Within optB88-vdW//rev-vdW-DF2, *CH3NC + *O → *CH2NC + *OH on Ru(0001) (remark: the same calculation in rev-vdW-DF2 missed its lab check) is found to have an activation barrier from the separately adsorbed reactants of 1.38 eV.
Within optB88-vdW//rev-vdW-DF2, the reaction HCOOH* + Cl* → HCOO* + HCl* on Ir(111) (remark: the same calculation in rev-vdW-DF2 missed its lab check; the top lies below the separated reactants or products) is found to have an activation barrier from the separately adsorbed reactants of 0.30 eV.